Simulation summary

[r2SCAN-D4//ωB97X-D3(BJ)] the gas-phase dissociative electron attachment e⁻ + CrO2H(NMe2) → Cr(O)H(NMe2)⁻ + O (remark: not checked against measurements; the double hybrid and the other functionals disagree): thermodynamic threshold (T = 0 K) = 4.58 eV
[CCSD(T)//ωB97X-D3(BJ)] gas-phase dissociative ionization e⁻ + TaCl4(SMe) → TaCl3(SMe)⁺ + Cl + 2 e⁻ (remark: not checked against measurements): thermodynamic threshold (T = 0 K) = 10.55 eV
[B2GP-PLYP-D3(BJ)//ωB97X-D3(BJ)] gas-phase dissociative electron attachment e⁻ + TiCl3(dmp) → TiCl3 + dmp⁻, dmp: 3-dimethylaminopropyl (remark: not checked against measurements): thermodynamic threshold (T = 0 K) = 3.06 eV
[ωB97M-V//ωB97X-D3(BJ)] gas-phase dissociative electron attachment e⁻ + MnCp(CO)2(PF3) → MnCp(CO)(PF3)⁻ + CO (remark: not checked against measurements; the double hybrid and the other functionals disagree): thermodynamic threshold (T = 0 K) = 0.44 eV
[PBE0-D3(BJ)//ωB97X-D3(BJ)] gas-phase dissociative ionization e⁻ + MnCp(CO)(NH3) → Mn(CO)(NH3)⁺ + Cp + 2 e⁻ (remark: not checked against measurements; a ground state's spin is unsure): thermodynamic threshold (T = 0 K) = 8.57 eV
[PBE0-D3(BJ)//ωB97X-D3(BJ)] gas-phase dissociative ionization e⁻ + Sc(NEtMe)2(OH) → Sc(NEtMe)(OH) + NEtMe⁺ (rearranged) + 2 e⁻ (remark: not checked against measurements): thermodynamic threshold (T = 0 K) = 8.82 eV
[PBE0-D3(BJ)//ωB97X-D3(BJ)] the gas-phase dissociative ionization e⁻ + GaMe2(hmds) → GaMe2 + hmds⁺ (rearranged) + 2 e⁻, hmds: bis(trimethylsilyl)amido (remark: not checked against measurements): thermodynamic threshold (T = 0 K) = 9.62 eV
[r2SCAN-D4//ωB97X-D3(BJ)] ScCl(NiPr2)⁻/ScCl2(NiPr2) DEA channel (gas phase, Cl atom loss with anion rearrangement) (remark: not checked against measurements): thermodynamic threshold (T = 0 K) = 4.63 eV